Simulation summary

We ran r²SCAN on Bi10PdCoLa10 in P-4 (remark: the magnetic order is undecided) and found that its maximum on-site magnetic moment is 1.88 Bohr magnetons, its magnetic polarization J is 0.03 T, its abs(P(EF)) is 22 % and its energy by which FM order is favored over the best competing order is -1 meV per magnetic atom.
We ran r²SCAN+U on Ti2VO6 in P21 (remark: the magnetic order is undecided) and found that its maximum on-site magnetic moment is 0.78 Bohr magnetons, its magnetic polarization J is 0.13 T and its energy by which FM order is favored over the best competing order is 0.0 meV per magnetic atom.
We ran r²SCAN+rVV10 on VSe in P63/mmc and found that its maximum on-site magnetic moment is 2.36 Bohr magnetons, its magnetic polarization J is 0.00 T and its energy by which FM order is favored over the best competing order is -255 meV per magnetic atom.
When PmUSn3 in C2/m is calculated with r²SCAN (remark: 4f moments left out; the magnetic order is undecided), the maximum on-site magnetic moment is 2.80 Bohr magnetons, the magnetic polarization J is 0.28 T and the abs(P(EF)) is 28 %.
We ran r²SCAN on RuPdYO5 in Pnnm and found that its maximum on-site magnetic moment is 1.24 Bohr magnetons, its magnetic polarization J is 0.00 T and its energy by which FM order is favored over the best competing order is -147 meV per magnetic atom.
When AlMnO2 in R-3m is calculated with r²SCAN (remark: the magnetic order is undecided), the maximum on-site magnetic moment is 3.16 Bohr magnetons and the magnetic polarization J is 0.00 T.
When La4AsO2 in C2/m is calculated with r²SCAN+rVV10 (remark: the magnetic order is undecided), the maximum on-site magnetic moment is 0.03 Bohr magnetons, the magnetic polarization J is 0.04 T and the abs(P(EF)) is 30 %.
When TiGaSc2O6 in Pna2_1 is calculated with HSE06 (remark: the magnetic order is undecided), the maximum on-site magnetic moment is 0.66 Bohr magnetons, the magnetic polarization J is 0.10 T and the energy by which FM order is favored over the best competing order is 0.0 meV per magnetic atom.